First-principles data

At the GGA-PBEsol level, CoFe (Amm2) (-2.4% biaxial strain in the (100) plane) shows a longest Co–neighbour distance in the first coordination sphere of 2.430 angstrom and an out-of-plane strain normal to (100) of 1.751 %.

At the rev-vdW-DF2 level, TaW2MoSe8 (Pmm2) (+2% (010) biaxial strain, out-of-plane dimension fixed) (remark: doubtful) shows a density of states within about 0.4 eV of the Fermi energy of 0.251 states/eV per atom.

At the PBE+U level, MnNiCr2O6 (R3) shows a unit-cell parameter a of 5.064 angstrom and a c lattice constant of 13.65 angstrom.

At the GGA-PBEsol level, CdZnS2 (P-4m2) shows a lowest optical phonon frequency at Γ (imaginary shown as negative) of 61.84 cm-1, an average ε_∞ of 6.271 and a direction-averaged n(0) of 2.504.

According to r2SCAN+rVV10, TiTaGeSi3 (C222) has a density of states within about 0.4 eV of the Fermi energy of 0.265 states/eV per atom.

According to SevenNet-l3i5 (machine-learned potential), wurtzite SiGe has an atomic volume of 21.9 Å³/atom.

At the PET-MAD-S 1.6 (machine-learned potential) level, tetragonal BaTiO3 (P4mm) (-1.5% isotropic strain within the (100) plane) shows an elastic strain energy of 4.299 meV/atom and a mean biaxial stress (tension positive) of -3.726 GPa.

At the r²SCAN level, Ni3Ir (Pmm2) shows a calculated E_g of 0.00 eV.